First-principles data

compound & space group & case & functional & density of states within about 0.4 eV of the Fermi level [states/eV per atom] \\
\hline
Sc$_3$CoAl$_3$Sn$_2$ & P31m & In incorporated on the Al sublattice ($\mathrm{In_{Al}}$), substitution level 1/9 & r2SCAN & 0.421 \\
ordered Hf$_{0.5}$Ti$_{0.5}$N & P6$_3$/mmc & - & HISS & 0.045 \\
BaMg$_6$Al$_2$ & P4/mmm & Cd incorporated on the Mg sublattice ($\mathrm{Cd_{Mg}}$) (12-fold site), substitution level 1/48 & PBEsol & 0.442 \\
FeZn$_2$Al$_4$Ga$_2$ & Amm2 & - & MS2 & 0.403 \\
Sc2Fe4SiGeC2 & Amm2 & - & BLYP & 0.871 \\
SnGe3 & R3m & neutral Ge-on-Sn antisite (site 1 of 2), 32-atom cell & HSE06 & 0.043 \\
InAl$_2$N$_2$As & Cm & S incorporated on the N sublattice ($\mathrm{S_{N}}$) (site 1 of 4), substitution level 1/12 & vdW-DF2 & 0.082 \\
Ge$_{10}$Si$_5$C & P1 & neutral Ge vacancy ($\mathrm{V_{Ge}}$) (site 10 of 10), simulation box of 32 atoms & rev-vdW-DF2 & 0.106 \\
Si$_4$C$_3$Ge & Pmn2$_1$ & B incorporated on the C sublattice ($\mathrm{B_{C}}$) (site 1 of 3), substitution level 1/12 & LDA & 0.093 \\
Rh$_2$Al$_3$ & P$\bar{3}$m1 & neutral Al vacancy ($\mathrm{V_{Al}}$) (6-fold site), simulation box of 30 atoms & HSE12 & 0.391 \\
Nb$_5$Te$_4$ & I4/m & Cd incorporated on the Nb sublattice ($\mathrm{Cd_{Nb}}$) (12-fold site), substitution level 1/15 & r2SCAN & 0.647 \\
Y3SeS2 & P-3m1 & - & r²SCAN+SOC & 0.467 \\
Bi3SbTe2 & C2/c & - & PBEsol & 0.589 \\
Ti$_2$PtPdGa$_2$ & P$\bar{6}$m2 & Hg incorporated on the Ga sublattice ($\mathrm{Hg_{Ga}}$) (next to 3 Pd, 2 Pt and 6 Ti), Hg doping level: 12.5% & HSE06 & 0.467 \\
RuPt4Cu2Al & P4/mmm & neutral Cu vacancy (next to 4 Al and 8 Pt), 32-atom cell & r2SCAN & 0.864 \\
Mg2Zn3Al & R-3m & Li substituting for Zn, 1 in 12 & PBEsol & 0.321 \\